Computed values

1. SnPtLu (space group P-62m), at the lattice parameters of LaPtSn: rSCAN near-Fermi-level density of states (DOS, window half-width ≈ 0.2 eV) 0.372 states/eV per atom